Computed values

Ga2TeSe (P3m1) was studied in r²SCAN, where its directional harmonic mean hole mass ⟨1/mh*⟩⁻¹ equals 0.210 m_e.
CdZn₄S₅ (I4̄m2) was studied in PBE, where its directional harmonic mean hole mass ⟨1/mh*⟩⁻¹ equals 0.359 m_e, its Hill-averaged shear modulus GH equals 28.40 GPa, its Hill-averaged Young's modulus equals 74.55 GPa, its c11 equals 111.8 GPa and its c12 equals 30.64 GPa.
GeSb₂SeTe₃ (R3m) was studied in r2SCAN+rVV10, where its directional harmonic mean hole mass ⟨1/mh*⟩⁻¹ equals 0.089 m_e.
Sn2Hf3GeSi2O16 (Pmm2) was studied in PBEsol, where its directional harmonic mean hole mass ⟨1/mh*⟩⁻¹ equals 1.678 m_e and its excess enthalpy over a mechanical mixture of Imm2 SnGe₂SiO₈ and Imm2 SnHf₂SiO₈ equals 17.27 meV/atom.
HgZn3Te3Se (Cm) was studied in PBEsol, where its directional harmonic mean hole mass ⟨1/mh*⟩⁻¹ equals 0.125 m_e and its excess enthalpy over a mechanical mixture of Cm HgZn₃Se₄ and Cm HgZn₃Te₄ equals 12.53 meV/atom.
Within r²SCAN, CsTlSnF₆ (P3m1) (remark: doubtful) is found to have a directional harmonic mean hole mass ⟨1/mh*⟩⁻¹ of 3.081 m_e.
hexagonal Li₃Sb was studied in LDA, where its directional harmonic mean hole mass ⟨1/mh*⟩⁻¹ equals 0.461 m_e and its Γ-point frequency of the computational cell's topmost phonon branch equals 436.3 cm⁻¹.
Al₅PAs₃Sb (Cm) was studied in LDA, where its directional harmonic mean hole mass ⟨1/mh*⟩⁻¹ equals 0.342 m_e.
CsAlSO (Imma) was studied in PBE, where its directional harmonic mean hole mass ⟨1/mh*⟩⁻¹ equals 0.888 m_e, its Hill-averaged shear modulus GH equals 26.45 GPa, its Hill-averaged Young's modulus equals 68.03 GPa, its Γ-point frequency of the computational cell's topmost phonon branch equals 954.2 cm⁻¹, its Poisson's ratio (Voigt–Reuss–Hill average) equals 0.286 and its speed of sound (longitudinal, polycrystalline) equals 5.015 km s⁻¹.
Within LDA, InGaSe₂ (R3m) (remark: doubtful: the gap is so narrow that the bands may be inverted) is found to have a directional harmonic mean hole mass ⟨1/mh*⟩⁻¹ of 0.092 m_e.
An isolated sheet of ScBiSb₂Te₆ (Cm) (2-layer-thick film) was studied in rVV10 (remark: doubtful), where its directional harmonic mean hole mass ⟨1/mh*⟩⁻¹ equals 0.825 m_e.
YSc3AlN5 (Cm) was studied in revTPSS, where its directional harmonic mean hole mass ⟨1/mh*⟩⁻¹ equals 0.418 m_e.
Within revPBE, AgLiH4N2 (Fdd2) is found to have a directional harmonic mean hole mass ⟨1/mh*⟩⁻¹ of 1.633 m_e.
Cu₆Br₅Cl (P31m) was studied in LDA, where its directional harmonic mean hole mass ⟨1/mh*⟩⁻¹ equals 0.641 m_e, its Hill-averaged shear modulus GH equals 10.15 GPa, its Hill-averaged Young's modulus equals 28.90 GPa, its Γ-point frequency of the computational cell's topmost phonon branch equals 270.2 cm⁻¹, its excess enthalpy over a mechanical mixture of P63mc CuCl and P63mc CuBr equals 1.303 meV/atom and its Poisson's ratio (Voigt–Reuss–Hill average) equals 0.423.
Within PBE, Ca4SbAsSe (P3m1) (remark: doubtful) is found to have a directional harmonic mean hole mass ⟨1/mh*⟩⁻¹ of 4.677 m_e.
Al₂ZrO₅ (Cmcm) was studied in r²SCAN, where its directional harmonic mean hole mass ⟨1/mh*⟩⁻¹ equals 1.183 m_e, its Hill-averaged shear modulus GH equals 77.38 GPa, its Hill-averaged Young's modulus equals 201.7 GPa, its Poisson's ratio (Voigt–Reuss–Hill average) equals 0.303, its speed of sound (longitudinal, polycrystalline) equals 8.083 km s⁻¹ and its transverse sound velocity vt of the polycrystalline aggregate equals 4.296 km s⁻¹.
HfSn₂S₅Se (Cm) was studied in rev-vdW-DF2, where its directional harmonic mean hole mass ⟨1/mh*⟩⁻¹ equals 0.606 m_e.
Within PBE+D3(BJ), LaGaTe₃ (P3m1) (remark: doubtful) is found to have a directional harmonic mean hole mass ⟨1/mh*⟩⁻¹ of 0.504 m_e.
Within PBEsol, Mg₃Zn₃Al₄N₈ (C2) (remark: doubtful) is found to have a directional harmonic mean hole mass ⟨1/mh*⟩⁻¹ of 1.153 m_e.
GeSnSiN₄ (I2₁2₁2₁) was studied in PBE (remark: doubtful), where its directional harmonic mean hole mass ⟨1/mh*⟩⁻¹ equals 1.792 m_e.
Within r2SCAN+rVV10, an isolated sheet of orthorhombic GeSe (1-layer slab) is found to have a directional harmonic mean hole mass ⟨1/mh*⟩⁻¹ of 0.225 m_e.
Within PBE, Al₂PAs (R3m) is found to have a directional harmonic mean hole mass ⟨1/mh*⟩⁻¹ of 0.277 m_e, a Hill-averaged shear modulus GH of 43.11 GPa, a Hill-averaged Young's modulus of 108.5 GPa, a c11 of 140.0 GPa and a c12 of 46.29 GPa.
Ba3Mg2ZnB3O9F3 (R3) was studied in PBE, where its directional harmonic mean hole mass ⟨1/mh*⟩⁻¹ equals 2.371 m_e and its excess enthalpy over a mechanical mixture of P6̄ BaZnBO₃F and P6̄ BaMgBO₃F equals -1.851 meV/atom.
Within rSCAN, In2AlGaTe4 (P3m1) is found to have a directional harmonic mean hole mass ⟨1/mh*⟩⁻¹ of 0.278 m_e.